Calculated properties

When Ti2CN (space group R-3m) (+4.5% uniaxial strain along [1-100]) is calculated with PET-MAD-S 1.6 (machine-learned potential), the strain energy per atom is 24.72 meV per atom and the uniaxial stress (tension positive) is 17.82 GPa.

We ran PET-OMAD-S (machine-learned potential) on ScRh6C2Te2 (space group Pm) and found that its lowest optical phonon frequency at Γ (imaginary shown as negative) is 58.37 cm^-1.